{"compound": "V2RuCoSi2", "space_group": "R-3m, #166", "system": "-1.5% biaxial strain parallel to (0001)", "method": "SevenNet-0 (machine-learned potential)", "volume [Å³ per atom]": 14.4}
{"compound": "Ba2ZrHfO6", "space_group": "Fm-3m, #225", "method": "DFT (PBEsol)", "heat of formation [eV per atom]": -3.40}
{"compound": "Pt7Ag", "space_group": "Fm-3m, #225", "method": "PET-OMat-S (machine-learned potential)", "polycrystalline longitudinal sound velocity [km s⁻¹]": 3.916, "transverse wave speed cT in a polycrystalline solid [km s⁻¹]": 1.691, "elastic Debye temperature θD [K]": 226.9}
{"compound": "Y2OTe2", "space_group": "P-6m2, #187", "system": "under uniaxial strain of -1% in the [0001] direction", "method": "SevenNet-0+D3(BJ) (machine-learned potential)", "energy relative to the unstrained structure [meV per atom]": 1.128, "tension-positive uniaxial stress [GPa]": -1.360}
{"compound": "Fe3Co2Pd", "space_group": "P-3m1, #164", "method": "SevenNet-0 (machine-learned potential)", "heat of formation [eV per atom]": -0.03}
{"compound": "Janus SnSSe", "space_group": "P3m1, #156", "system": "external pressure of 1 GPa", "method": "MACE-MPA-0+D3(BJ) (machine-learned potential)", "volume [Å³ per atom]": 23.2}
{"compound": "CoNiP2", "space_group": "P4/mmm", "method": "DFT-LDA", "average DOS within approximately ±0.2 eV of the Fermi level [states/eV per atom]": 0.632, "⟨vF⟩ [10⁵ m/s]": 3.962}
{"compound": "Ag2CuSb", "space_group": "P3m1, #156", "system": "external pressure of 2.5 GPa", "method": "DFT (PBEsol)", "remark": "doubtful: the k-mesh, or the interpolation on it, may be too coarse", "⟨vF⟩ [10⁵ m/s]": 9.038}
{"compound": "Co3Ag2Cu", "space_group": "P3m1, #156", "method": "DFT (PBE)", "net spin moment [μB/atom]": 0.81}
{"compound": "W2Ti2SSe7", "space_group": "Pm, #6", "method": "GFN1-xTB (tight binding)", "average DOS within approximately ±0.4 eV of the Fermi level [states/eV per atom]": 0.521}
{"compound": "Bi2ScAlO6", "space_group": "P-6m2, #187", "method": "DFT-LDA", "volume [Å³ per atom]": 13.4}
{"compound": "Ga4TeSeS2", "space_group": "P3m1, #156", "system": "biaxially strained by +1.6% in the (0001) plane, cell otherwise fixed", "method": "PBE+D3(BJ)", "energy relative to the unstrained structure [meV per atom]": 4.081, "mean biaxial stress (tension positive) [GPa]": 1.765}
{"compound": "Fe4Mn", "space_group": "I4/mmm, #139", "method": "MEAM (force field)", "volume [Å³ per atom]": 11.8}
{"compound": "PbCd6HgSe8", "space_group": "Pm, #6", "system": "biaxially strained by +1.5% in the (001) plane, cell otherwise fixed", "method": "HSE06@PBE", "calculated electronic band gap [eV]": 0.78}
{"compound": "ZrHf3O8", "space_group": "Pmmm, #47", "method": "WC", "calculated electronic band gap [eV]": 3.63}
{"compound": "InAlN2", "space_group": "Pmc21, #26", "method": "DFT-LDA", "calculated direct band gap [eV]": 1.492, "expt.": "Al0.5In0.5N (alloy, wurtzite, P63mc): optical gap 2.56 eV (film, sputtered on sapphire, degenerate n-type 10^20-10^21 cm-3, Burstein-Moss shifted)"}